| Formula | Case | Theory | Remark | Log10 of the uptake rate on Mo(110) over that on SiO2 (250 °C) | Log10 of the uptake rate on Mo(110) over that on SiO2 (400 °C) | Log10 of the uptake rate on Mo(110) over that on SiO2 (550 °C) |
|---|---|---|---|---|---|---|
| Mo(110) (clean) vs. a-SiO2 (4.1 OH nm⁻²) | initial uptake of TaCl5 with no inhibitor, precursor pressure at the surface 10 Pa | transition-state theory on r2SCAN+rVV10 (no better than guessing on published processes) | this method missed its lab check on sticking probabilities; first steps on ideal surfaces, not a film's selectivity; one patch of a glass that a learned potential made; the slab has a lower form; this approach missed its lab check on selectivity; uptake on Mo(110) may be too high | 0.0 | 0.2 | 0.4 |